Compound	Space group	System	Theory	Result
Sn3V3C4Ge2	Pmm2	on the lattice of Sn3Si3C4Ge2	r2SCAN	N(E) within ~0.4 eV of E_F 0.600 states/eV per atom
PdNiCuSb	Pmmm	-	r2SCAN	ρ_calc 10.10 g/cm³; mean distance to the closest neighbouring atom 2.668 Å; a 3.756 Å; b-axis length 3.789 Å; c lattice constant 4.049 Å; average nearest-neighbor distance at the 12-coordinate Sb site 2.734 Å
SrEu₄Mg	P4/mmm	lattice parameters set to SrCa₄Mg values	MACE-MPA-0 (machine-learned potential)	C44 18.29 GPa; Poisson's ratio (Hill) 0.222; isotropic aggregate V_P 2.607 km s⁻¹; transverse sound velocity v_t of the polycrystalline aggregate 1.559 km s⁻¹; Debye temperature derived from elastic moduli 149.5 K
Sc₂FeIr₂CoAl₂	P-4m2	-	MACE-MPA-0 (machine-learned potential)	lowest zone-center optical phonon frequency (negative if imaginary) 100.8 1/cm
In₃AlNAs₃	P3m1	-	PBEsol	G_VRH 27.69 GPa; Hill-averaged Young's modulus 73.13 GPa; C11 103.0 GPa; C12 50.62 GPa; C13 43.28 GPa; C33 133.7 GPa
Mo₂Si	P-31m	-	PBEsol+DMFT	maximum PM-phase persistent d-shell moment 0.066 μB; largest instantaneous d-electron local moment 1.763 μB; quasiparticle mass renormalization 1.109
HfTaNbN₃	P3m1	-	r2SCAN	a 3.136 Å; c lattice constant 7.724 Å; ρ_calc 12.48 g/cm³; mean distance to the closest neighbouring atom 2.205 Å
PdGe₂	Cmce	-	HISS	calculated band gap E_g 0.00 eV
Co₂NiSi₂	R3m	-	PET-OMat-S (machine-learned potential)	bulk modulus 195 GPa
Ti₄AlC₂O	P-6m2	-	MACE-MPA-0 (machine-learned potential)	mean atomic volume 11.9 Å^3/atom
Ba₂Y₂O₅	C2/m	lattice parameters set to Ba₂Sc₂O₅ values	vdW-DF2	calculated band gap E_g 3.58 eV
Mn₂Fe₅Pd	P4mm	-	MACE-MPA-0 (machine-learned potential)	mean atomic volume 12.4 Å^3/atom